Calculated properties

Task: estimate the r2SCAN on r2SCAN+rVV10 geometries result for a surface Mo atom (bonded to 10 Mo, and to Hf of the adsorbate; 0.1 Å below the adsorbate-free surface's top heavy atom) beside intact adsorbed Hf(OiPr)4 on Mo(110) (clean surface) (coverage 0.65 per nm²).
Answer: Bader effective charge of molybdenum in the ground state -0.28 e and final-state Bader charge of Mo, including the core-hole charge -0.74 e